Computed values

Within r2SCAN+rVV10, isopropanol adsorbed on Cu (111), bare (0.88 nm² supercell) is found to have an adsorption-induced change in cell dipole moment, positive with the positive end outward of 0.48 e Å, an adsorption-induced work function change of -0.97 eV, a zero-point energy (ZPE) contribution to the adsorption energy of 0.01 eV and an entropy change on adsorption (harmonic approximation, 250 °C, 1 bar) of -152 J/(mol K).

Within HSE06+rVV10 on r2SCAN+rVV10 geometries, a single Co atom on unsupported pristine monolayer hexagonal BN at 6% equibiaxial tensile strain (adatom binding site, substrate supercell of 72 atoms) is found to have a top filled electronic level, measured from the vacuum level on the side where the atom sits of -3.92 eV and a bottom empty electronic level, measured from the vacuum level on the side where the atom sits of -2.02 eV.